DFT results

[DFT-PBEsol] Sc2YAl2N5 [R3m]: G_VRH = 140.1 GPa, Young's modulus (Voigt–Reuss–Hill average) = 344.5 GPa, stiffness matrix element C11 = 399.5 GPa, stiffness matrix element C12 = 130.4 GPa, stiffness matrix element C13 = 94.57 GPa, stiffness matrix element C33 = 471.5 GPa
[SevenNet-0 (machine-learned potential)] Hf2PtNi [Amm2]: G_VRH = 25.11 GPa, Young's modulus (Voigt–Reuss–Hill average) = 71.73 GPa, Poisson's ratio (Hill) = 0.428, polycrystalline P-wave velocity = 3.732 km s⁻¹, v_t (polycrystal) = 1.321 km s⁻¹, Debye temperature Θ_D from the average sound velocity = 171.8 K